First-principles data

DFT-PBEsol gives polar orthorhombic (Pca21) ZrO2 ((011) film at -1% biaxial strain, uniform polarization reversal through the tetragonal structure) (remark: the same calculation in r2SCAN+rVV10 missed its lab check; real films switch at far lower fields) an intrinsic coercive field from max. dE/dP along the path, forward switching of 10.7 MV/cm and an intrinsic coercive field for backward switching, from the steepest slope of the energy path of 10.3 MV/cm.